Calculated properties

Compound	Symmetry	Case	Functional	Remark	Result
the gas-phase reaction HN(CH3)2 → CH3NHCH2 + H	-	-	a collision-limit estimate on r2SCAN-D4//PBE0-D3(BJ) with Lindemann falloff	not checked against measurements	log10(k_max / s⁻¹) at 300 °C in 100 Pa N₂, with k_max an upper bound on the rate constant -15.9
bare amorphous InGaZnO4	-	C atom (in C4H10Al; bonded to 3 H and C; C-C 1.53 Å) of reacted AlEt3 (split into C4H10Al (on O) and C2H5 (on Ga)), coverage 0.86 per nm²	PBEsol ΔSCF on r2SCAN+rVV10 geometries	not checked against measurements; one small patch, and a learned potential made the glass; other products may be lower	E_B(C 1s) − E_B(C 1s of C bonded to 3 H and C in gaseous AlEt3) -0.78 eV
the gas-phase dissociation Co(CO)(NO)(NCMe)⁻ → Co(CO)(NCMe)⁻ + NO	-	NCMe: acetonitrile	ωB97M-V//ωB97X-D3(BJ)	not checked against measurements; spin-contaminated; a ground state's spin is unsure; the ion is at best metastable	dissociation energy at 0 K 1.40 eV
surface-fluorinated α-Al₂O₃(0001), 10.2 F nm⁻²	-	reaction Al(hfac)* + F* + Hhfac(g) → Al(hfac)2* + HF(g) at a top Al atom (originally bonded to 3 F and 3 O), rebuilt surface structure, A_cell = 1.37 nm²	HSE06-D3(BJ)//r2SCAN+rVV10	not checked against measurements; a state may be metastable; the starting site has a lower form; the surface has many rebuilt forms, and lower ones may exist	ligand-uptake reaction energy 0.04 eV
neutral Rh atom interacting with a neutral W atom in vacuum	-	lowest potential curve found, separated-atom asymptote set to zero	scalar-relativistic Hartree-Fock	not checked against measurements	interaction energy at a separation of 0.9 Å 385.8 eV; interaction energy at a separation of 1 Å 231.0 eV
clean RuAl(110)	-	surface Ru atom (bonded to 6 Al and 4 Ru, and to N of the adsorbate; 0.2 Å above the adsorbate-free surface's top heavy atom) beside intact adsorbed N2O, coverage = 1.00/nm2	RPBE ΔSCF on r2SCAN+rVV10 geometries	its lab check passed, but had no case like this; its calibration, in a metal, may not carry over; at best metastable, as a reacted form is lower	Ru 3d5/2 binding energy (referenced to the Fermi level, calibrated to one measured line) 279.42 eV
gas-phase reaction MoO(OtBu)4 → MoO(OH)(OtBu)3 + Me2C=CH2	-	-	r2SCAN-D4//PBE0-D3(BJ)	not checked against measurements	ΔH(298 K) of reaction 56.3 kJ/mol
gaseous ZrI4	-	name: zirconium tetraiodide	r2SCAN-D4//ωB97X-D3(BJ)	-	vertical ionization potential 8.96 eV
Ru (0001), bare	-	(1-ethyl-1,4-cyclohexadiene)(ethylbenzene)ruthenium adsorbed on a full inhibitor layer of aniline (bound by aniline → C6H6N* + ½ H2; 1.9 per nm²), less one molecule per cell,, 1.57 nm² surface unit cell, gas-phase pressure of 10 Pa	transition-state theory on r2SCAN+rVV10	not checked against measurements; with estimated vibrations	log₁₀ of the equilibrium fractional surface coverage of the undissociated molecule at 250 °C, reactions excluded 0.0
HfZrO4	Pc	Pd migration by the interstitial mechanism, an ordered alloy, path: the lowest for long-range travel along one line, charge +2	DFT (r2SCAN)	a rival form or path lies close; not checked against measurements	volume of migration, defined as +∂E_m/∂p 5.4 Å3; rate of change of the diffusion barrier with equibiaxial tensile strain in the (001) plane -66 meV/%; change in migration barrier per unit tensile strain, uniaxial stress along [100] -21 meV/%
bare TiN(100)	-	ordered monolayer of the alkyne C14H26 (R-C≡CH → RCC* + ½ H2, R = dodecyl)	rev-vdW-DF2	not checked against measurements; a small difference, which magnifies errors	reaction energy per additional molecule as coverage goes from 3.20 to 3.74 nm⁻² (negative if favourable) -0.9 eV; reaction energy per additional molecule as coverage goes from 3.74 to 4.48 nm⁻² (negative if favourable) -1.4 eV
pentatitanium trisilicide (Ti₅Si₃)	P6₃/mcm	V_TiV_Si	DFT (PBEsol)	the same calculation in r2SCAN missed its lab check on diffusion in compounds	effective defect formation energy in the stoichiometric compound at 300 °C 4.52 eV
reaction Ta(N(CH3)2)3(NH)* → Ta(N(CH3)2)3* + NH* on N-terminated ε-TaN(10-11)	-	-	optB88-vdW//rev-vdW-DF2	this method puts whole depositions too far uphill	reaction energy for separately adsorbed reactants and products 0.06 eV
bare AlN(10-10)	-	surface N atom (bonded to 3 Al, and to Al of the adsorbate; level with the adsorbate-free surface's top heavy atom; one of 2 alike) beside reacted AlMe3 (split into C2H6Al (on Al and N) and CH3 (on Al)), coverage 1.08 per nm²	HSE06 ΔSCF on r2SCAN+rVV10 geometries	its lab check passed, but had no case like this; other products may be lower	N 1s core-electron binding energy (CEBE) from the adsorbate-free substrate's vacuum level on a scale anchored to one measured line 401.01 eV; N 1s relative binding energy (substrate line set to zero) -0.11 eV
copper (Cu)	Fm-3m	[111] tensile test under a steady hydrostatic tensile preload of 2 GPa, otherwise free to deform, stress and strain zeroed after preloading	DFT (r2SCAN)	-	strain enthalpy at 1% tensile strain 0.8 meV/atom; strain enthalpy at 2.5% tensile strain 4.7 meV/atom; strain enthalpy at 5% tensile strain 18.0 meV/atom; strain enthalpy at 7.5% tensile strain 38.5 meV/atom; strain enthalpy at 10% tensile strain 64.5 meV/atom
Ti:Hf₀.₅Zr₀.₅O₂ in the non-polar Pbcn phase, 25% Ti on cation sites	-	cell and ions relaxed to zero stress, single Hf₁₂Zr₁₂Ti₈O₆₄ SQS cell	r2SCAN+rVV10	-	ECN(O) 2.8; mean bond distance of O to its bonded neighbours 2.044 Å
bare anatase TiO2(101)	-	ordered monolayer of the amine C6H7N (R-NH2 → RNH2*, R = phenyl), 5.17 molecules per nm², 2 per cell	r2SCAN+rVV10 on rev-vdW-DF2 geometries	not checked against measurements	energy of reaction per attached molecule starting from the unfunctionalised substrate and the gas (negative if downhill) -1.17 eV
gas-phase dissociative electron attachment e⁻ + MoO2Cl(OEt) → MoOCl(OEt) + O⁻	-	-	r2SCAN-D4//ωB97X-D3(BJ)	not checked against measurements	0 K thermochemical threshold energy 5.15 eV
an O vacancy near the interface of monoclinic HfO2(001) on amorphous SiO2	-	0.7 Å into the monoclinic HfO2 from interface 1, at a site bonded to 2 Hf	hybrid DFT (HSE06)	one site in one model; this method missed its lab check	defect effective U parameter centered on charge state +1 0.60 eV
near-interfacial V_O defect containing 2 added H atoms, a-Al₂O₃ on a-InGaZnO₄	-	2.5 Å deep in a-InGaZnO₄, measured from interface 2	TASK	one site in one model; the passivant doesn't stay bonded at the defect; includes a wider rearrangement of the stack; an unsure charge correction; the same calculation in HSE06 missed its lab check	Fermi level above the amorphous InGaZnO₄ VBM at which charge states +4 and +2 have equal formation energy 1.33 eV
amorphous ternary oxide containing indium and zinc in a mole ratio of 1 to 2	-	Zn atom (bonded to 4 O; 3.00 Å from the defect) at an O vacancy holding two H (charge 0; as two H on metals; the missing O was bonded to 4 In; nearest metals In at 2.3 Å, In at 2.6 Å, In at 2.6 Å, In at 2.8 Å and Zn at 3.0 Å)	DFT (r2SCAN)	not checked against measurements; a learned potential made the glass; with the core hole its sign may differ	Zn 1s binding energy shift without final-state effects, relative to the Zn average in the defect-free film -0.26 eV; Zn 1s binding energy shift in the initial-state approximation, relative to the same atom without the defect -0.06 eV
polar orthorhombic (Pca21) ZrO2 with La on 6.25% of the cation sites and compensating vacancies on 1.56% of the O sites, with the dopants filling adjacent cation planes in turn, normal to the polar phase's b axis	-	stress-free, Zr30La2O63 cell, single domain, axis 1 the long one and 3 along the polarization as counted from fluorite	DFT (LDA)	not checked against measurements	elastic constant C11 365 GPa; elastic constant C22 370 GPa; elastic constant C33 358 GPa; elastic constant C23 135 GPa; elastic constant C13 121 GPa; elastic constant C12 154 GPa
amorphous InGaZnO_x (In/Ga/Zn molar ratio 1/1/4)	-	O atom (bonded to 2 In, 1 Ga and 1 Zn; 2.86 Å from the defect) at interstitial H (charge -1; as a hydroxyl; nearest metals Zn at 2.5 Å, In at 2.5 Å, Zn at 2.6 Å, Zn at 2.6 Å and In at 2.7 Å)	DFT (r2SCAN)	not checked against measurements; a learned potential made the glass; it may ionize in a larger cell; metals trap two of the electrons, and in HSE06 such forms are almost never as stable as charge +1; includes a lasting rearrangement of the glass; without the cell's charged background, about 0.2 eV higher per unit of positive charge; with the core hole its sign may differ	O 1s binding energy shift without final-state effects, relative to the O average in the defect-free film -0.31 eV; O 1s binding energy shift in the initial-state approximation, relative to the same atom without the defect 0.07 eV
gaseous PCl4⁻	-	singlet, anion of: phosphorus tetrachloride	ωB97X-D3(BJ)	-	ZPE 0.147 eV; lowest harmonic vibrational frequency 110 cm⁻¹; ω_max (harmonic) 513 cm⁻¹